First-principles data

| Formula | Symmetry | Theory | Remark | Result |
|---|---|---|---|---|
| TcNb7Li24O32 | Cm, #8 | DFT (r2SCAN) | the magnetic order is undecided | highest magnetic moment on any atom 0.98 μB; magnetization 0.04 T; energetic preference for ferromagnetism over the lowest-lying alternative ordering 0.0 meV per magnetic atom |
| YC2O6 | I-42d, #122 | DFT (r2SCAN) | - | highest magnetic moment on any atom 0.13 μB; magnetization 0.11 T; abs(P(EF)) 100 %; energetic preference for ferromagnetism over the lowest-lying alternative ordering 42 meV per magnetic atom |